V2WO8 [P1], Cm order with 50% unlike pairs
functional: hybrid DFT (HSE06)
remark: doubtful: it includes the strain energy of another functional's geometry
ΔE relative to the Cm ordered structure (20% unlike pairs): 30.87 meV atom⁻¹